* La2PtAl3 in R-3m, No. 166: r²SCAN-L volume per atom 21 A^3/atom
* ordered YSc0.5In0.5N2 in Cmmm, No. 65: HSE volume per atom 13 A^3/atom
* Zn2Ga2O5 in R3m, No. 160: HSE12 volume per atom 11 A^3/atom
* YCuTe2 in P2/m, No. 10: r²SCAN volume per atom 28 A^3/atom